Calculated properties

## gaseous ZnH(CF3)
PBE0-D3(BJ) results
Zn-H distance (centre to ligand): 1.513 Å
Zn-C distance (centre to ligand): 1.983 Å
intrinsic atomic orbital charge on the central Zn: 1.09 e
Bader charge on the central Zn: 0.83 e

## gaseous ZnH(NHtBu), name: (tert-butylamido)hydridozinc
ωB97X-D3(BJ) results
Zn-H distance (center to ligand): 1.525 Å
Zn-N distance: 1.814 Å
H-Zn-N angle: 179 degrees